Calculated properties

hybrid DFT (HSE06) gives TlBiMnCl6 (space group P-31c) a calculated band gap of 4.31 eV.